First-principles data

| Formula | Symmetry | Case | Method | Principal ¹⁴N hyperfine value (smallest in size) [MHz] | Principal ¹⁴N hyperfine value (middle in size) [MHz] | Principal ¹⁴N hyperfine value (largest in size) [MHz] | Core-polarization part of the isotropic ¹⁴N hyperfine coupling [MHz] |
|---|---|---|---|---|---|---|---|
| beta-Si3N4 | P63/m | C on Si's site, charge +1, spin 1/2, about Cs symmetry, nucleus: N with 2 Si at 1.72 to 1.73 Å, with the most spin | DFT-HSE06 | -12.1 | -12.9 | 99.6 | -37.1 |